Computed values

GGA-PBEsol predicts that AlN (aluminum nitride) in F-43m, No. 216 (fully relaxed (111)[1-10] shear deformation) (remark: the same calculation in r2SCAN missed its lab check) has an ideal shear strength τ_max (first peak of true stress vs. strain) of 12.1 GPa.
r²SCAN gives ZnSe (zinc(II) selenide) in F-43m, No. 216 (fully relaxed (111)[11-2] shear deformation) (remark: this method missed its lab check; another distortion may set in much earlier) an ideal shear strength τ_max (first peak of true stress vs. strain) of 5.17 GPa and a theoretical strength as a fraction of the shear modulus (τ_th/μ) of 0.224.
r²SCAN predicts that BAs in F-43m (in shear on (001) along [100], other stresses relaxed) (remark: this method missed its lab check) has an ideal shear strength τ_max (first peak of true stress vs. strain) of 38.0 GPa and a theoretical strength as a fraction of the shear modulus (τ_th/μ) of 0.243.
GGA-PBEsol gives Cu6Sn5 in C2/c, No. 15 (η′-phase structure, axes b < c < a, β = 98°, in shear on (100) along [010], other stresses relaxed) (remark: the same calculation in r2SCAN missed its lab check; earlier instabilities weren't tested) an ideal shear strength τ_max (first peak of true stress vs. strain) of 6.19 GPa.
RPBE predicts that Co in P63/mmc (in shear on (11-22) along [-1-123], other stresses relaxed) (remark: the same calculation in PBEsol missed its lab check; the functionals may not fail in the same way) has an ideal shear strength τ_max (first peak of true stress vs. strain) of 9.62 GPa.
r²SCAN predicts that ZrC (zirconium monocarbide) in Fm-3m, No. 225 (fully relaxed (001)[110] shear deformation) (remark: this method missed its lab check) has an ideal shear strength τ_max (first peak of true stress vs. strain) of 28.6 GPa and a theoretical strength as a fraction of the shear modulus (τ_th/μ) of 0.175.
HSE06 on r²SCAN geometries predicts that InAs in F-43m (in shear on (001) along [100], other stresses relaxed) (remark: the same calculation in r2SCAN missed its lab check) has a τ_ideal (est. at r2SCAN γ_peak) of 8.95 GPa.
r²SCAN predicts that AlAs (aluminum arsenide) in F-43m, No. 216 (shear plane (111), shear direction [11-2], isotropic tension held at 2 GPa, remaining stresses relaxed, with the hydrostatically expanded crystal as the stress and strain reference) (remark: not checked against measurements; another distortion may set in much earlier) has an ideal shear strength τ_max (first peak of true stress vs. strain) of 7.30 GPa and an engineering shear strain at peak shear stress of 45.5 %.
r²SCAN gives ZnO (zinc(II) oxide) in P6_3mc, No. 186 (WZ structure, constant hydrostatic P = 4 GPa, (0001)[1-100] shear loading, other σ_ij relaxed, stress and strain referenced to the unsheared crystal at P) (remark: not checked against measurements) an ideal shear strength τ_max (first peak of true stress vs. strain) of 7.21 GPa and an engineering shear strain at peak shear stress of 31.5 %.
RPBE gives Be (beryllium) in P6_3/mmc, No. 194 (fully relaxed (0001)[2-1-10] shear deformation) (remark: the same calculation in r2SCAN missed its lab check) an ideal shear strength τ_max (first peak of true stress vs. strain) of 18.7 GPa.
RPBE gives TiAl3 (titanium trialuminide) in I4/mmm, No. 139 (tI8 D0₂₂, shear loading on (001) toward [110], all other stresses relaxed) (remark: the same calculation in r2SCAN missed its lab check; in r2SCAN an instability sets in before the peak) an ideal shear strength τ_max (first peak of true stress vs. strain) of 14.2 GPa.
r²SCAN gives Ru2Al3 in I4/mmm (Os2Al3-type structure, in shear on (110) along [1-10], other stresses relaxed) (remark: this method missed its lab check) an ideal shear strength τ_max (first peak of true stress vs. strain) of 17.1 GPa and a theoretical strength as a fraction of the shear modulus (τ_th/μ) of 0.155.
r²SCAN predicts that Hf (hafnium) in P6_3/mmc, No. 194 (fully relaxed (10-10)[-12-10] shear deformation) (remark: this method missed its lab check) has an ideal shear strength τ_max (first peak of true stress vs. strain) of 5.11 GPa and a theoretical strength as a fraction of the shear modulus (τ_th/μ) of 0.082.
r²SCAN gives GaSb (gallium antimonide) in F-43m, No. 216 ([11-2] shear on (111) at fixed hydrostatic p = 8 GPa, other σ_ij relaxed, σ and ε taken with respect to the unsheared state at p) (remark: not checked against measurements) an ideal shear strength τ_max (first peak of true stress vs. strain) of 3.23 GPa and an engineering shear strain at peak shear stress of 21 %.